Simulation summary

Formula	Space group	System	Theory	Result
Mg2CdTe3	Cmc2_1	-	r²SCAN	lowest optical phonon frequency at Γ (imaginary shown as negative) 35.28 cm⁻¹
cobalt distannide	I4/mcm	-	r²SCAN	lowest optical phonon frequency at Γ (imaginary shown as negative) 98.90 cm⁻¹
W3CrSi2C6	P3m1	-	MACE-MPA-0 (machine-learned potential)	lowest optical phonon frequency at Γ (imaginary shown as negative) -26.16 cm⁻¹
Zn4SeS2Te	I-4	ε_biax = +1% in the (100) plane	GGA-PBEsol	lowest optical phonon frequency at Γ (imaginary shown as negative) 70.55 cm⁻¹; mean high-frequency relative permittivity 7.281; static refractive index n(0) averaged over directions 2.698
Hf2WN	Immm	-	SevenNet-l3i5 (machine-learned potential)	lowest optical phonon frequency at Γ (imaginary shown as negative) 93.46 cm⁻¹
LaGaSi2	P-3m1	-	PET-MAD-S 1.6 (machine-learned potential)	lowest optical phonon frequency at Γ (imaginary shown as negative) 29.25 cm⁻¹
D022 TaPd3	I4/mmm	+1.5% biaxial strain in the (001) plane	GGA-PBEsol	lowest optical phonon frequency at Γ (imaginary shown as negative) 122.6 cm⁻¹
Sn2HfSiO8	Cmmm	-	GGA-PBEsol	lowest optical phonon frequency at Γ (imaginary shown as negative) 64.25 cm⁻¹; mean high-frequency relative permittivity 4.474; orientation-averaged phonon thermal conductivity at room temperature 10.45 W/(m K); directionally averaged lattice thermal conductivity at room temperature without isotope scattering 10.58 W/(m K); static refractive index n(0) averaged over directions 2.115
Sc2PdSi2	P4/mbm	-	HSE	lowest optical phonon frequency at Γ (imaginary shown as negative) 96.21 cm⁻¹
MgLaCu2	Fm-3m	-	GGA-PBEsol	lowest optical phonon frequency at Γ (imaginary shown as negative) 58.94 cm⁻¹
ZnAl2SiP4	I-42m	same cell size and shape as ZnGa2SiP4	GGA-PBEsol	lowest optical phonon frequency at Γ (imaginary shown as negative) 110.9 cm⁻¹
PtCu3	Pm-3m	+3% uniaxial strain along [110]	r²SCAN	lowest optical phonon frequency at Γ (imaginary shown as negative) 129.2 cm⁻¹
Ti6Al3C2N	Cm	-1.2% biaxial strain in the (010) plane	MACE-MPA-0 (machine-learned potential)	lowest optical phonon frequency at Γ (imaginary shown as negative) 159.3 cm⁻¹
selenious anhydride	P4_2/mbc	-	CHGNet 0.3.0+D3(BJ) (machine-learned potential)	lowest optical phonon frequency at Γ (imaginary shown as negative) -75.38 cm⁻¹
TiAg	Pmma	+1.2% biaxial strain in the (010) plane	PET-OMat-S (machine-learned potential)	lowest optical phonon frequency at Γ (imaginary shown as negative) 84.83 cm⁻¹
Y2Fe2CSi2	C2/m	at 4.5 GPa	r²SCAN	lowest optical phonon frequency at Γ (imaginary shown as negative) 155.0 cm⁻¹